DFT results

When TiRu3O8 (Immm) is calculated with r2SCAN, from the optical spectrum, the free-carrier plasma frequency ω_p is 1.99 eV.

We ran r2SCAN+rVV10 on the (041) surface of Sr3In2Ge (Cmcm) and found that its E_vac − E_F is 2.93 eV.

We ran HSE on MgCrO4 (Cmcm) and found that its calculated smallest direct gap is 4.03 eV, its density is 3.18 g/cm^3 and its energy above the convex hull of competing phases is 8 meV per atom.

When tetragonal double perovskite Sr2GaSbO6 is calculated with r2SCAN+rVV10, the ΔE_f is -2.55 eV/atom.

When Cu2FeO4 (Imma) is calculated with r2SCAN+U, the ΔE_f is -0.96 eV/atom.

When strontium cyanate (SrC2O2N2) (Cc) (temperature: 300) is calculated with r²SCAN, the Γ_4ph/Γ_total of heat-carrying phonons at room temperature (r2SCAN, BTE) is 17.5 % and the phonon mean free path at 50% cumulative lattice thermal conductivity at room temperature (BTE, r2SCAN) is 6.9 nm.

When Sc5BiSb4 (C2/m) is calculated with Meep, on r2SCAN, the wire-grid PER at 365 nm is 31.1 dB and the transmittance of the wire-grid polariser at a wavelength of 365 nm is 65 %.

When B1 indium nitride is calculated with r²SCAN, the ΔE_f is 0.07 eV/atom. When InN (P63mc) is measured, the formation enthalpy is -4.8 kcal/mol (298 K).

We ran r²SCAN on BaPdGe2 (Cmcm) and found that its shear modulus G is 30 GPa and its Young modulus is 79 GPa.

We ran r²SCAN on Pd8InTe2 (P4mm) and found that its magnetic moment is 0.00 μ_B/atom.

We ran r²SCAN on Mg2NiTa2O8 (C2/m) and found that its density is 6.73 g/cm^3, its energy above the convex hull of competing phases is 82 meV per atom and its cohesive energy is 6.31 eV/atom.

We ran r²SCAN on bismuth oxytelluride (Bi2O2Te) (I4/mmm) (remark: without spin-orbit coupling) and found that its calculated bandgap energy is 0.13 eV.